Calculated properties

hydrogen adatom on nitrogen-precovered iridium (111) (3.7 × 10¹⁴ N atoms/cm²), 1.61 nm² cell; rev-vdW-DF2 (remark: this method missed its lab check on clean surfaces); formation energy referenced to gas-phase H2: -0.48 eV
near-interface N_O in an a-Al2O3/a-InGaZn4O7 stack, 0.8 Å into the amorphous Al2O3 from interface 1, at a site bonded to 2 Al + 1 Zn, Fermi level at the VBM of amorphous InGaZn4O7, against N2 molecules and O2 molecules; r2SCAN (remark: one site in one model; not checked against measurements); defect formation energy E_f for q = +1: 5.39 eV; defect formation energy E_f for q = 0: 4.79 eV; defect formation energy E_f for q = -1: 6.19 eV
interstitial Cl near the interface of Si4O5N2 on Si(001), 0.1 Å into the Si from interface 2, bonded to 1 Si at charge +1, bonded to 1 Si at charge -1, Fermi level at the VBM of Si, against Cl2 molecules; HSE06 (remark: one site in one model; includes a wider rearrangement of the stack; not checked against measurements); defect formation energy E_f for q = +1: -0.40 eV
NH2(ads) on (CH3)3CN-precovered Mo(321) with a (CH3)3CN areal density of 3.0 × 10^14 cm⁻², 1.67 nm² cell; r2SCAN+rVV10//rev-vdW-DF2 (remark: the same calculation in rev-vdW-DF2 missed its lab check on clean surfaces; the layer has a lower arrangement that the search missed; the search may have missed a lower arrangement of the layer); E_f (vs. NH3(g), H2(g)): -1.68 eV
Hf(MeCp)N adsorbed on Hf/N-terminated HfN(100); rev-vdW-DF2 (remark: this method missed its lab check); energy of formation from Hf(s), CH4(g), NH3(g) and H2(g): 4.39 eV
Si on C's site near the interface of nitrided SiO2 on the polar faces of 4H-SiC, 0.4 Å into the 4H-SiC from interface 2, the C face, (000-1), of 4H-SiC against nitrided SiO2, at a site bonded to 1 O + 3 Si, Fermi level at the VBM of 4H-SiC, against Si and graphite; HSE06 (remark: one site in one model; a charge may be bound only by the small cell; not checked against measurements); defect formation energy E_f for q = -1: 3.83 eV; defect formation energy E_f for q = -2: 7.81 eV
O interstitial near the amorphous Al2O3/amorphous InGaZnO4 interface, 3.0 Å into the amorphous InGaZnO4 from interface 2, bonded to 1 In + 1 O + 1 Zn at charge 0, bonded to 1 Al + 2 In + 1 Zn at charge -2, Fermi level at the VBM of amorphous InGaZnO4, against O2 molecules; HISS (remark: one site in one model; includes a wider rearrangement of the stack; not converged with the cell's size; its depth differs with its charge; not checked against measurements); defect formation energy E_f for q = -2: 4.89 eV
HCOO adsorbed on Ru(10-15) precovered with 1.8 PhEt per nm², 1.69 nm² cell, PhEt: ethylbenzene; RPBE//rev-vdW-DF2 (remark: the same calculation in rev-vdW-DF2 missed its lab check on clean surfaces); formation energy (gas-phase references: H2O, CH4, H2): 0.44 eV
In on Si's site near the interface of amorphous SiO2 on amorphous InGaZnO4, 5.8 Å into the amorphous SiO2 from interface 2, at a site bonded to 4 O, Fermi level at the VBM of amorphous InGaZnO4, against tetragonal In and Si; HISS (remark: one site in one model; not converged with the cell's size; a hybrid's energy for a metal is a doubtful reference; not checked against measurements); defect formation energy E_f for q = +2: 3.68 eV; defect formation energy E_f for q = +1: 5.61 eV
H* on Ni-terminated delta-Ni2Si(100), axes b < a < c, pre-covered by 11.5 Si*/nm², 1.05 nm² cell; r2SCAN+rVV10//rev-vdW-DF2 (remark: the same calculation in rev-vdW-DF2 missed its lab check on clean surfaces; the surface itself rearranges; the layer rearranges into a higher form than its reference, and a lower one may exist); formation energy referenced to gas-phase H2: -0.60 eV; coverage-induced change in adsorption energy from the clean surface (positive if weaker): -0.26 eV
CH3CH(CH2)CH3 adsorbed on Al/Cu-terminated η2-CuAl(001) (axes b < c < a); r2SCAN+rVV10//rev-vdW-DF2 (remark: the same calculation in rev-vdW-DF2 missed its lab check); E_f (vs. CH4(g), H2(g)): 2.00 eV
interstitial H defect in the near-interface region of a HfO2/SiO2/Si0.5Ge0.5(001) stack with the Si0.5Ge0.5 strained to match Si, 0.6 Å into the amorphous SiO2 from interface 1, the upper (001) face of Si0.5Ge0.5 against SiO2, bonded to 1 Ge + 1 Si at charge +1, bonded to 1 Si at charge -1, Fermi level at the VBM of Si0.5Ge0.5, against H2 molecules; r2SCAN (remark: one site in one model; its depth differs with its charge; not checked against measurements); defect formation energy E_f for q = +1: 1.08 eV
chlorine incorporated in place of oxygen in an amorphous In-Zn-O network (In-to-Zn ratio of 2 to 1), at an O site originally bonded to Zn at 2.07 Å, Zn at 2.10 Å, In at 2.17 Å, In at 2.32 Å, Fermi level at the conduction band minimum, against ½Cl2 and ½O2; r2SCAN (remark: a learned potential made the glass; not checked against measurements; one site in one model); E^f (q = +1): 0.27 eV
O interstitial near the amorphous Al2O3/amorphous SiO2 interface, 4.7 Å into the amorphous Al2O3 from interface 1, bonded to 2 Al + 1 O at charge +1, bonded to 3 Al at charge -2, Fermi level at the VBM of amorphous Al2O3, against O2 molecules; HISS (remark: one site in one model; includes a wider rearrangement of the stack; the defect moves or rebonds away from this site; not converged with the cell's size; its depth differs with its charge; not checked against measurements); defect formation energy E_f for q = -2: 5.47 eV
near-interface Ga_Hf in an a-HfO2/a-In3GaZn2O8 stack, 0.7 Å into the amorphous HfO2 from interface 2, at a site bonded to 8 O, Fermi level at the VBM of amorphous In3GaZn2O8, against α-Ga and hcp Hf; HSE06 (remark: one site in one model; a hybrid's energy for a metal is a doubtful reference; not checked against measurements); defect formation energy E_f for q = 0: 7.23 eV; defect formation energy E_f for q = -1: 8.32 eV
CH3C(CH3)N on the Al/Cu-terminated (101) facet of the θ phase of CuAl2; RPBE//rev-vdW-DF2 (remark: the same calculation in rev-vdW-DF2 missed its lab check); formation energy (gas-phase references: CH4, NH3, H2): 2.89 eV
interstitial O near the interface of Hf0.5Zr0.5O2/SiO2 on Si(001), 3.3 Å into the amorphous Hf0.5Zr0.5O2 from interface 3, the second interface of SiO2 with Hf0.5Zr0.5O2, bonded to 1 Hf + 2 Zr at charge -2, Fermi level at the VBM of Si, against O2 molecules; HSE06 (remark: one site in one model; includes a wider rearrangement of the stack; the defect moves or rebonds away from this site; not converged with the cell's size; not checked against measurements); defect formation energy E_f for q = -2: -2.49 eV
oxygen adatom on fluorine-precovered rhodium (111) (9.9 × 10¹⁴ F atoms/cm²), 1.01 nm² cell; r2SCAN+rVV10//rev-vdW-DF2 (remark: the same calculation in rev-vdW-DF2 missed its lab check on clean surfaces; the slab's lower magnetic state isn't used); E_f (vs. H2O(g), H2(g)): 0.71 eV; coverage-induced change in adsorption energy from the clean surface (positive if weaker): 0.54 eV
near-interface Sc_Hf in an a-HfO2/a-InGaZn4O7 stack, 0.7 Å into the amorphous HfO2 from interface 1, at a site bonded to 5 O, Fermi level at the VBM of amorphous InGaZn4O7, against hcp Sc and hcp Hf; r2SCAN (remark: one site in one model; not checked against measurements); defect formation energy E_f for q = +1: 1.41 eV; defect formation energy E_f for q = 0: 1.90 eV; defect formation energy E_f for q = -1: 2.57 eV
N_O near the Al2O3/Al0.25Ga0.75N(0001) interface, 1.7 Å into the amorphous Al2O3 from interface 2, the N face, (000-1), of Al0.25Ga0.75N against Al2O3, at a site bonded to 3 Al, Fermi level at the VBM of Al0.25Ga0.75N, against N2 molecules and O2 molecules; HSE06 (remark: one site in one model; the defect moves or rebonds away from this site; not checked against measurements); defect formation energy E_f for q = -1: 6.53 eV
Zr_Si near the o-Hf0.5Zr0.5O2(100)/a-SiO2 interface, 1.1 Å into the amorphous SiO2 from interface 1, at a site bonded to 4 O, Fermi level at the VBM of orthorhombic Hf0.5Zr0.5O2, against hcp Zr and Si; r2SCAN (remark: one site in one model; not checked against measurements); defect formation energy E_f for q = +2: -2.28 eV; defect formation energy E_f for q = +1: -1.41 eV; defect formation energy E_f for q = 0: -1.28 eV; defect formation energy E_f for q = -1: 3.43 eV
interstitial O in amorphous In-Ga oxide (In:Ga = 1:5), mean over 5 sites with 3 Ga around the defect's anion, Fermi level at the conduction band minimum, against ½O2; HSE06 (remark: a learned potential made the glass; not checked against measurements, and a related check on crystals missed); E^f (q = -2): -1.74 eV
SiH2Cl adsorbate on tetragonal WSi2(112) (Si termination) precovered with N(CH3)2 at 4.0 nm⁻², 1.24 nm² cell; rev-vdW-DF2 (remark: this method missed its lab check on clean surfaces); formation energy (gas-phase references: SiH4, HCl, H2): -1.23 eV; coverage-induced change in adsorption energy from the clean surface (positive if weaker): 0.46 eV
a Ge vacancy near the interface of HfO2/SiO2 on Si0.75Ge0.25(001) strained to Si, 1.7 Å into the Si0.75Ge0.25 from interface 4, the lower (001) face of Si0.75Ge0.25 against SiO2, at a site bonded to 4 Si, Fermi level at the VBM of Si0.75Ge0.25, against Ge; HISS (remark: one site in one model; the defect moves or rebonds away from this site; not checked against measurements); defect formation energy E_f for q = +1: 2.24 eV; defect formation energy E_f for q = -2: 4.43 eV